DFT results

* Ba₂ZnZrS₅ (Cmc2₁): r²SCAN+rVV10 computed band gap of the nonpolar reference structure 0.79 eV
* AlCrRhO₆ (P4₂nm): r²SCAN (remark: without LO-TO splitting) highest optical phonon frequency at Γ 753 cm⁻¹